DFT results

[r2SCAN meta-GGA] crystalline Pt3Ni gate on a-ZrO2 (remark: a learned potential made the glass): work function of the parted electrode = 5.581 eV, unrelaxed work of separation = 1.284 J/m²
[r²SCAN with HSE06 band edges] Al/c-BN (001) interface (remark: this method failed its lab check): electron barrier = 2.60 eV, hole barrier = 3.18 eV
[r²SCAN+rVV10 with HSE06 band edges] cubic LaAlO3 (110) contacted by tetragonal TaO2 (110) (remark: this method failed a lab check: a barrier's change between two metals on one substrate): electron barrier = 0.86 eV, hole barrier = 4.01 eV
[r2SCAN meta-GGA] a-B0.6Sc0.4O1.5/1L-WSe2 heterojunction (remark: a learned potential made the glass; this method failed its lab check): insulator density = 2.461 g/cm³, insulator's optical permittivity = 2.789
[a dielectric-dependent hybrid with spin–orbit coupling] β-In0.5Ga1.5O3/β-Al1.25In0.5Ga0.25O3 on β-Al1.25In0.5Ga0.25O3(010): electron barrier from the first layer into the second = 0.915 eV, computed first layer's gap = 4.454 eV, computed second layer's gap = 5.591 eV
[r²SCAN+rVV10 with HSE06 band edges] P63/mmc Os(0001) on Pnma GeSe(100) (remark: this method failed a lab check: a barrier's change between two metals on one substrate): electron barrier = 0.47 eV, hole barrier = 0.86 eV
[r2SCAN meta-GGA] largely disordered Ni3Ti gate on a-HfO2, with 7 interfacial O atoms per nm² (remark: a learned potential made the glass): work function of the parted electrode = 4.674 eV
[r²SCAN with HSE06 band edges] Nb3Te on H-terminated diamond(001) (remark: this method failed its lab check): electron barrier = 4.89 eV, hole barrier = 0.40 eV
[r²SCAN+rVV10] bcc Nb (100) with a SiO2 (001) (P41212) overlayer (remark: carriers leaked into the film; an idealized interface; this method failed its lab check): inverse interface capacitance with frozen ions = -1.8 m²/F, added equivalent oxide thickness with frozen ions = -0.6 Å
[r²SCAN+rVV10] C2/c CaGa4O7(20-1) on R-3c Ga2O3(10-11): work of separation = 1.83 J/m², shortest distance across = 1.80 Å, interface dipole = -0.87 eV
[r2SCAN meta-GGA] RhSb/GaN (000-1) interface: interface energy = 2.11 J/m²
[HSE06 hybrid DFT] zinc-blende AlSb (110)/cubic CdSe (110) stack: valence offset (film less substrate) = 1.29 eV